Simulation summary

Compound; Space group; System; Theory; Remark; Result
monoclinic AlIn3P3Sb; Pm, No. 6; -; r²SCAN; without LO-TO splitting; top zone-centre optical mode 417 1/cm
hexagonal KLiSe; P-6m2, No. 187; -; RPA@r²SCAN; -; E_f -1.35 eV per atom
rhombohedral AgZnSH; R-3m, No. 166; -; PBEsol; -; "wavenumber of the lowest-lying optical phonon at the Brillouin zone centre (negative if imaginary) -73.03 1/cm; mean high-frequency relative permittivity 9.380; n_avg (long-wavelength limit, mean over directions) 3.063; Δn (n_e − n_o) 0.078"
HfSnSe4; C2/m; -; r²SCAN+rVV10; -; wavenumber of the lowest-lying optical phonon at the Brillouin zone centre (negative if imaginary) 38.25 1/cm
tetragonal AgCu2AlS4; I-42m, No. 121; -; r²SCAN+D3(BJ); doubtful: it includes the strain energy of another functional's geometry; E_f -0.58 eV per atom
rhombohedral Ge5C3; R3m, No. 160; -; HSE06; -; E_f 0.56 eV per atom
orthorhombic CoCu7; Fmmm, No. 69; -; PBEsol; -; bulk elastic modulus 173 GPa
monoclinic Mo3S3Se2Te; Cm, No. 8; (001) biaxial strain, ε = -0.75%; HSE06+D3(BJ); -; V/N 18.3 Å³ per atom
monoclinic Sr2ZnO2Cl2; C2/m, No. 12; -; MACE-MPA-0 (machine-learned potential); without LO-TO splitting; top zone-centre optical mode 673 1/cm
tetragonal ordered In0.375Ga0.625Sb; I-4m2, No. 119; -; PBEsol; -; "lattice thermal conductivity (κ_xx + κ_yy + κ_zz)/3 at 300 K 11.14 W/m-K; lattice thermal conductivity perpendicular to the c axis at 300 K 11.32 W/m-K; κ_L along the c axis at 300 K 10.78 W/m-K; mean phonon thermal conductivity κ_ph at 300 K, excluding phonon-isotope scattering 11.22 W/m-K"
orthorhombic MgAg3; Pmmm, No. 47; -; r²SCAN; -; room-temperature resistivity 3.6 uOhm cm
LaYTa2O8; P2; -2.4% biaxial strain in the (001) plane; r²SCAN; -; V/N 12.7 Å³ per atom
monoclinic GaAlS2Se; Cm, No. 8; uniaxial strain ∥ [010]: -2.4%; LDA; -; "E(ε) − E(0) 4.139 meV atom⁻¹; uniaxial stress σ (positive in tension) -2.479 GPa"
orthorhombic MgZnZr2Bi2; Imma, No. 74; -; HSE06; -; "electronic density of states near the Fermi level (within about 0.4 eV) 0.361 states/eV per atom; mixing enthalpy with respect to P4/nmm MgZrBi and P4/nmm ZnZrBi 9.666 meV atom⁻¹"
cubic Ba2ZnSeO6; Fm-3m, No. 225; -; HSE06; -; E_f -1.77 eV per atom
trigonal Hf3TiBi2P2; P3m1, No. 156; -; HSE06; -; V/N 20.5 Å³ per atom
Sr2Ag; Pnnm; at 1 GPa; r²SCAN; -; theoretical electronic band gap 0.00 eV
Y3Bi5O4; C2; -; PBEsol; -; E_f -1.53 eV per atom
Ag2CdSnSTe3; Cm; -2% uniaxial strain along [010]; PBEsol; -; wavenumber of the lowest-lying optical phonon at the Brillouin zone centre (negative if imaginary) 28.11 1/cm
trigonal Zn2Hg4Se5Te; P3m1, No. 156; (10-10) biaxial strain, ε = +2%; r²SCAN; -; "length of lattice vector c 21.78 angstrom; density ρ 7.027 g/cc; mean nearest-neighbour distance 2.603 angstrom; shortest Te–X distance (X in the first shell) 2.685 angstrom; maximum first-shell Te–neighbour separation r_max 2.805 angstrom; lattice strain perpendicular to the (10-10) planes -2.175 %"
tetragonal CaNiZnSi2; I-4m2, No. 119; -; r²SCAN; -; electronic density of states near the Fermi level (within about 0.2 eV) 0.367 states/eV per atom
rhombohedral LiNbSeO6; R3, No. 146; with the lattice vectors of LiNbTeO6; r²SCAN; -; "mean nearest-neighbour distance 1.856 angstrom; average of the 6 shortest interatomic distances from the Se site 1.826 angstrom"
rhombohedral ordered In0.2Ga0.8P; R3m, No. 160; uniaxial strain ∥ [0001]: -2%; PBEsol; doubtful; static relative permittivity 13.0
In2TaNbO8; P2; -1.5% biaxial strain in the (010) plane; PBEsol; -; static relative permittivity 18.8
tetragonal ordered RuAl0.5Ga0.5; P4/mmm, No. 123; -; r²SCAN; -; "density ρ 9.289 g/cc; mean nearest-neighbour distance 2.589 angstrom; a 4.220 angstrom; length of lattice vector c 3.000 angstrom; average of the 8 shortest interatomic distances from the Ru site 2.589 angstrom"
rhombohedral GaNH2; R3m, No. 160; -; HSE06+D3(BJ); -; V/N 10.0 Å³ per atom
tetragonal ScAsO4; I41/a, No. 88; -; Hartree-Fock; -; "C44 69.48 GPa; highest phonon frequency at q = 0 for the cell used in the calculation 944.5 1/cm; Poisson's ratio (Hill) 0.287; aggregate compressional wave velocity V_P 7.846 km s⁻¹; polycrystalline shear wave velocity 4.291 km s⁻¹; θ_D from elastic constants 651.8 K"
Si2CGe; P3m1; -; HSE06; -; V/N 15.2 Å³ per atom
hexagonal MoAs2; P-6m2, No. 187; with the lattice vectors of CrAs2; SCAN; -; electronic density of states near the Fermi level (within about 0.2 eV) 0.077 states/eV per atom
tetragonal PtNi2Co3; P4/mmm, No. 123; -; PET-OMat-S (machine-learned potential); -; wavenumber of the lowest-lying optical phonon at the Brillouin zone centre (negative if imaginary) 87.86 1/cm
tetragonal Ti2HfNbC4; P4mm, No. 99; -; LDA; -; E_f -0.87 eV per atom
tetragonal AuAgAl2; P4/mmm, No. 123; -; r²SCAN; doubtful; average v_F 10.63 10⁵ m/s